First-principles data

Compound & Space group & Theory & Remark & Enthalpy of formation [eV/atom] \\
\hline
Cd3PbSe4 & R3m & mBEEF & - & -0.60 \\
MgTaVO2F8 & Cm, #8 & BEEF-vdW & - & -3.11 \\
LiScS2 & P-3m1, #164 & DFT-LDA & doubtful: it includes the strain energy of another functional's geometry & -1.91 \\
AgCuAl6 & P4/mmm & HSE & doubtful: it includes the strain energy of another functional's geometry & 0.02 \\
KRb3Mg4Bi4 & I4mm, #107 & GGA-PBEsol & - & -0.50 \\
CsKCd2AsP & C2/m, #12 & rev-vdW-DF2 & doubtful: it includes the strain energy of another functional's geometry & -0.39 \\
Ag2HgGeSe4 & I-42m, #121 & PET-OMAD-S (machine-learned potential) & - & -0.03 \\
HfNb5Au2 & P-4m2, #115 & PET-OMAD-S (machine-learned potential) & - & -0.18 \\
ScZrRuIr & F-43m, #216 & PET-OMat-S (machine-learned potential) & - & -0.84 \\
Ge2MnTe4 & C2/m & r²SCAN & - & -0.14 \\
Cs3RbBr3I & Amm2 & AM05 & - & -1.98 \\
Ti2CO & P-3m1 & DFT-LDA & - & -1.92 \\
YTi3Al8 & R3m, #160 & r²SCAN & - & -0.40 \\
Li2LaBiS4 & P2/m, #10 & r²SCAN & - & -1.49 \\
BaNb2O6 & Pbam, #55 & BLYP & doubtful: it includes the strain energy of another functional's geometry & -2.89 \\
Rb2PdAs2 & Cmcm, #63 & MACE-MPA-0 (machine-learned potential) & - & -0.51 \\
LaZn2Ga3 & P6/mmm, #191 & r²SCAN & - & -0.37 \\
InBiCl6 & P312, #149 & SevenNet-0+D3(BJ) (machine-learned potential) & - & -1.22 \\
InGa2Sb3 & Cmc2_1, #36 & PET-OMAD-S (machine-learned potential) & - & -0.10 \\
BiSbSSe2 & P3m1, #156 & optPBE-vdW & - & -0.37 \\
Ba3Y & P-6m2 & DFT-LDA & - & 0.14 \\
Lu2AsTe & R3m, #160 & GGA-PBEsol & - & -1.35 \\
Sn2Ge3C & P3m1, #156 & LAK & doubtful: it includes the strain energy of another functional's geometry & 0.46 \\
BaSr2BPO3 & P6_3mc, #186 & PBEsol+D3(BJ) & doubtful: it includes the strain energy of another functional's geometry & -2.40 \\
ScRhPdCd & F-43m & r²SCAN & - & -0.73 \\
Ti4WRu3 & P4/mmm, #123 & r²SCAN & - & -0.62 \\
La2MgScNi4Ga4 & C2/m, #12 & GGA-PBEsol & - & -0.54 \\
MgAl2GeN4 & I-42m, #121 & PET-MAD-S 1.6 (machine-learned potential) & - & -1.19 \\
RbCa2TaO5 & Immm, #71 & mBEEF & - & -3.01 \\
HfSn2S3Se3 & R3, #146 & r2SCAN+D3(BJ) & - & -0.86 \\
TaNb2C & P6_3/mmc, #194 & OFR2 & doubtful: it includes the strain energy of another functional's geometry & -0.30 \\
inverse Heusler Fe2CoGa & - & WC & doubtful: it includes the strain energy of another functional's geometry & -0.14 \\